Calculated properties

TiNiAl2 in Cmcm, in the ScNiAl2 lattice / DFT (r2SCAN) / mean nearest-neighbour distance: 2.477 Å / average nearest-neighbor distance at the 13-coordinate Ti site: 2.979 Å
Ag3Cd2BiO6 in C2/m, -3% biaxial strain in the (010) plane, other dimensions held / DFT (r2SCAN) / mean nearest-neighbour distance: 2.060 Å / minimum distance from Bi to its nearest neighbors: 2.085 Å / maximum first-shell Bi–neighbour separation r_max: 2.095 Å
CuScS2 in I-42d, shear strain of +2.25% between the [001] and [110] directions / DFT (r2SCAN) / mean nearest-neighbour distance: 2.351 Å / minimum distance from Cu to its nearest neighbors: 2.318 Å / maximum first-shell Cu–neighbour separation r_max: 2.327 Å
Sc3GaO in Pm-3m, in the Sc3AlO lattice / DFT (r2SCAN) / mean nearest-neighbour distance: 2.372 Å / average nearest-neighbor distance at the 12-coordinate Ga site: 3.098 Å
TiBr2 in R3m, in the TiCl2 lattice / HSE06+D3 / mean nearest-neighbour distance: 2.523 Å / average nearest-neighbor distance at the 3-coordinate Br site: 2.524 Å
NbWS2Te2 in P-6m2, in the TiWS2Te2 lattice / r2SCAN+rVV10 / mean nearest-neighbour distance: 2.606 Å / average nearest-neighbor distance at the 6-coordinate Nb site: 2.502 Å
wurtzite InSb, uniaxially strained by +1.5% along [0001], zero transverse strain / DFT (r2SCAN) / mean nearest-neighbour distance: 2.847 Å / minimum distance from Sb to its nearest neighbors: 2.847 Å / maximum first-shell Sb–neighbour separation r_max: 2.872 Å
LiAu2SbS4 in I-4, in the LiAg2SbS4 lattice / DFT (r2SCAN) / mean nearest-neighbour distance: 2.439 Å / average nearest-neighbor distance at the 4-coordinate Au site: 2.516 Å
RbSrTlCl6 in P312, in the CsSrTlCl6 lattice / DFT (r2SCAN) / mean nearest-neighbour distance: 2.754 Å / average nearest-neighbor distance at the 6-coordinate Rb site: 3.473 Å
Ag3AuSe2 in R32, in the Ag3AuS2 lattice / DFT (r2SCAN) / mean nearest-neighbour distance: 2.442 Å / average nearest-neighbor distance at the 4-coordinate Se site: 2.462 Å
CrMn2Ni in Fm-3m, (001)-plane biaxial strain: +3.6%, cell clamped out of plane / DFT-PBEsol (remark: doubtful) / mean nearest-neighbour distance: 2.504 Å / minimum distance from Mn to its nearest neighbors: 2.504 Å / maximum first-shell Mn–neighbour separation r_max: 2.504 Å
AgCuSc2Se4 in I-42m, uniaxially strained by +1.5% along [001], zero transverse strain / DFT (r2SCAN) / mean nearest-neighbour distance: 2.509 Å / minimum distance from Sc to its nearest neighbors: 2.587 Å / maximum first-shell Sc–neighbour separation r_max: 2.587 Å
In2GaP2As in I-4m2, (001)-plane biaxial strain: +3%, cell clamped out of plane / DFT (r2SCAN) / mean nearest-neighbour distance: 2.544 Å / minimum distance from P to its nearest neighbors: 2.472 Å / maximum first-shell P–neighbour separation r_max: 2.597 Å
clausthalite (PbSe), shear strain of +1.5% between the [110] and [001] directions / hybrid DFT (HSE06) / mean nearest-neighbour distance: 3.086 Å / minimum distance from Se to its nearest neighbors: 3.086 Å / maximum first-shell Se–neighbour separation r_max: 3.086 Å
V6WO12 in R-3, on the lattice of In6WO12 / DFT (r2SCAN) / mean nearest-neighbour distance: 1.998 Å / average nearest-neighbor distance at the 6-coordinate V site: 2.167 Å
MgCdZn4Se2Te4 in C222, shear strain of +2.4% between the [100] and [010] directions / DFT (r2SCAN) / mean nearest-neighbour distance: 2.595 Å / minimum distance from Zn to its nearest neighbors: 2.512 Å / maximum first-shell Zn–neighbour separation r_max: 2.643 Å